Computed values

Compound; Case; Functional; Remark; Result
adsorbate-free Rh(111); "reaction OMe* + H* → MeOH (ligand's removal by adsorbed hydrogen; following MeOH → OMe* + H*), periodic surface cell, 0.99 nm²"; r2SCAN+rVV10; r2SCAN+rVV10's magnetism here may be an artefact; "H-O distance at the transition state (a bond that the reaction forms) 1.53 Å; H-Rh distance at the transition state (a bond that the reaction breaks, shortest of 3) 1.69 Å; H-Rh distance at the transition state (a bond that the reaction breaks, longest of 3) 2.54 Å; O-Rh distance at the transition state (a bond that the reaction breaks, shortest of 3) 2.05 Å; O-Rh distance at the transition state (a bond that the reaction breaks, longest of 3) 3.67 Å; lower bound on the transition state's imaginary frequency 646 cm-1"
interstitial O in a non-crystalline In-Ga-Zn mixed oxide (In:Ga:Zn = 1:1:2 by moles of metal); site whose relaxed q = 0 state is a peroxy group, bonds in Å: first O to Ga 1.94, Zn 1.98 and Zn 2.24, second O to Zn 2.09 and 2.22; HSE06; "a learned potential made the glass; not checked against measurements, and a related check on crystals missed; one site in one model"; transition level above valence band (0/-2) 1.36 eV